First-principles data

Within DSH, K₂CaPbI₆ (Fm-3m) is found to have a theoretical electronic band gap of 4.79 eV.